r2SCAN meta-GGA predicts that N at the Σ5 [001] symmetric tilt grain boundary with (210) boundary plane in fcc Ir (interstitial occupancy, solute areal density of 6.05×10¹⁴ cm⁻²) has a closest N-Ir approach of 1.94 Å, a Bader partial charge on the N solute of -0.87 e and a normal expansion relative to the clean grain boundary of 0.16 Å.